{"compound": "monoclinic hafnia", "system": "Ba_Hf–Cu_i pair, charge +1, spin 1, about C1 symmetry, nucleus: Cu with 4 O at 1.90 to 1.93 Å and 2 Hf at 2.55 to 2.56 Å, part of the defect and with the most spin", "method": "HSE", "remark": "transition-metal guests' couplings missed their lab check; much of the isotropic part may be the PAW potential's error; the orbital term is left out, and may be large", "isotropic hyperfine coupling constant a_iso for ⁶³Cu [MHz]": -189}